CaPdCuGe2 in #119 | r2SCAN meta-GGA | average Bader volume of Ca 13.8 Å^3 | average Bader volume of Pd 20.6 Å^3 | average Bader volume of Cu 15.2 Å^3 | average Bader volume of Ge 20.4 Å^3
Y2Ir2Ga in #15 | r2SCAN meta-GGA | bare conduction-electron plasma energy Ep 2.38 eV | minimum Drude plasma frequency over polarization directions 1.68 eV | energy of the lowest plasmon mode 14.02 eV | solar absorptance at zero transmittance 47 % | visible transmittance T_vis at a film thickness of 10 nm 28 % | width of the photon-energy range with hyperbolic dispersion 0.00 eV